Formula & Space group & Case & Functional & Remark & Unpaired-electron count n_unp at a net charge of -5 \\
\hline
monoclinic HfO2 & P21/c & Rh on Hf's site & r²SCAN & the spin is unsure & 0.0 \\